Computed values

clean (111) surface of iridium, O atom (bonded to H, and to 2 Ir of the surface) of intact adsorbed OH, surface concentration Γ = 0.98 nm⁻² | r2SCAN ΔSCF on r2SCAN+rVV10 geometries | O 1s binding energy (referenced to the Fermi level, calibrated to one measured line): 530.66 eV
amorphous Al₂O₃ layer on the ZnO(11-20) substrate, mean line of the regular O atoms inside the amorphous Al2O3 in a stack | PBEsol ΔSCF on HSE06 geometries (remark: one small model of the interface; includes this model's interface dipole) | O 1s binding energy relative to the ZnO VBM, calibrated to one measured peak: 529.95 eV